Computed values

At the DD-RSH-CAM level, an iron-for-indium substitution (Fe$_\text{In}$) in indium aluminum arsenide In$_{3}$AlAs$_{4}$ (space group P$\bar{4}$3m) (an ordered alloy) shows a distance from the Fe atom to its nearest neighbour, As (charge 0) of 2.49 Å, a displacement of the Fe atom from the lattice site (charge 0) of 0.01 Å, a distance from the Fe atom to its nearest neighbour, As (charge -1) of 2.53 Å and a displacement of the Fe atom from the lattice site (charge -1) of 0.00 Å.
According to HSE06 hybrid DFT, Fe on Ga's site in zinc-blende GaAs (space group F-43m) has a distance from the Fe atom to its nearest neighbour, As (charge 0) of 2.44 Å, a displacement of the Fe atom from the lattice site (charge 0) of 0.04 Å, a distance from the Fe atom to its nearest neighbour, As (charge -1) of 2.44 Å and a displacement of the Fe atom from the lattice site (charge -1) of 0.05 Å.
At the DD-RSH-CAM level, an interstitial iron atom (Fe$_\text{i}$) in B3 aluminum arsenide (remark: this charge state isn't settled) shows a distance from the Fe atom to its nearest neighbour, As (charge +2) of 2.49 Å, a distance from the Fe atom to its nearest neighbour, Al (charge +1) of 2.56 Å and a distance from the Fe atom to its nearest neighbour, Al (charge 0) of 2.54 Å.